Compound  Symmetry  Theory  Result
Co2SnY6  Immm  r²SCAN  number of 4d electrons per yttrium atom in filled states 2.1; DOS-weighted average of E − EF over occupied Y 4d states -1.53 eV; number of 3d electrons per cobalt atom in filled states 7.9; DOS-weighted average of E − EF over occupied Co 3d states -1.86 eV; number of 5s electrons per tin atom in filled states 1.4; DOS-weighted average of E − EF over occupied Sn 5s states -7.67 eV
Cd2MgO6Te  P2_1/c  r²SCAN  number of 4d electrons per cadmium atom in filled states 9.9; centroid of the occupied Cd 4d PDOS (E_VBM = 0) -6.26 eV; number of 5s electrons per tellurium atom in filled states 0.7; centroid of the occupied Te 5s PDOS (E_VBM = 0) -9.36 eV; number of 5p electrons per tellurium atom in filled states 1.2; centroid of the occupied Te 5p PDOS (E_VBM = 0) -5.23 eV
CoPZr2  P2_1/m  r²SCAN  number of 4d electrons per zirconium atom in filled states 3.1; DOS-weighted average of E − EF over occupied Zr 4d states -2.10 eV; number of 3d electrons per cobalt atom in filled states 7.9; DOS-weighted average of E − EF over occupied Co 3d states -1.91 eV; number of 3p electrons per phosphorus atom in filled states 3.8; DOS-weighted average of E − EF over occupied P 3p states -4.23 eV
La6InBi2Te3  C2/m  r²SCAN+rVV10  number of 5p electrons per indium atom in filled states 2.3; DOS-weighted average of E − EF over occupied In 5p states -0.71 eV; number of 6s electrons per bismuth atom in filled states 1.6; DOS-weighted average of E − EF over occupied Bi 6s states -10.76 eV; number of 6p electrons per bismuth atom in filled states 3.7; DOS-weighted average of E − EF over occupied Bi 6p states -2.21 eV
FeH5Zr2  P4/ncc  r²SCAN  number of 4d electrons per zirconium atom in filled states 3.2; DOS-weighted average of E − EF over occupied Zr 4d states -3.20 eV; number of 3d electrons per iron atom in filled states 6.9; DOS-weighted average of E − EF over occupied Fe 3d states -2.02 eV; number of 1s electrons per hydrogen atom in filled states 1.1; DOS-weighted average of E − EF over occupied H 1s states -6.48 eV
Ca2GaIr3  R-3m  r²SCAN  number of 5d electrons per iridium atom in filled states 8.3; DOS-weighted average of E − EF over occupied Ir 5d states -2.45 eV; number of 4s electrons per gallium atom in filled states 1.3; DOS-weighted average of E − EF over occupied Ga 4s states -7.40 eV; number of 4p electrons per gallium atom in filled states 2.5; DOS-weighted average of E − EF over occupied Ga 4p states -3.50 eV
Ba7MnFe6F34  C2/m  r²SCAN+U  number of 5p electrons per barium atom in filled states 6.0; centroid of the occupied Ba 5p PDOS (E_VBM = 0) -11.08 eV; number of 3d electrons per manganese atom in filled states 5.1; centroid of the occupied Mn 3d PDOS (E_VBM = 0) -1.90 eV; number of 3d electrons per iron atom in filled states 5.5; centroid of the occupied Fe 3d PDOS (E_VBM = 0) -7.06 eV
CoAsS  Pmn21  r²SCAN  number of 3p electrons per sulfur atom in filled states 4.5; centroid of the occupied S 3p PDOS (E_VBM = 0) -4.91 eV
Ag2IrO6Sr2  C2/m  r²SCAN  number of 4d electrons per silver atom in filled states 9.7; centroid of the occupied Ag 4d PDOS (E_VBM = 0) -2.76 eV; number of 5d electrons per iridium atom in filled states 6.1; centroid of the occupied Ir 5d PDOS (E_VBM = 0) -5.05 eV; number of 2p electrons per oxygen atom in filled states 5.0; centroid of the occupied O 2p PDOS (E_VBM = 0) -3.08 eV
Ba2(C2HO4)2(C2O4)·2H2O  P2_1/c  r²SCAN+rVV10  number of 2p electrons per oxygen atom in filled states 4.8; centroid of the occupied O 2p PDOS (E_VBM = 0) -3.50 eV
Ca2PuSe4Sr  P2/m  r²SCAN+rVV10  number of 6d electrons per plutonium atom in filled states 1.9; number of 5f electrons per plutonium atom in filled states 5.7; DOS-weighted average of E − EF over occupied Pu 5f states -0.69 eV; number of 4p electrons per selenium atom in filled states 5.1; DOS-weighted average of E − EF over occupied Se 4p states -4.05 eV
Ag2HgS2SnTe2  Fmm2  r²SCAN+rVV10  number of 5p electrons per tin atom in filled states 2.1; number of 5s electrons per tellurium atom in filled states 1.8; DOS-weighted average of E − EF over occupied Te 5s states -11.48 eV; number of 5p electrons per tellurium atom in filled states 4.6; DOS-weighted average of E − EF over occupied Te 5p states -2.76 eV; number of 3p electrons per sulfur atom in filled states 4.8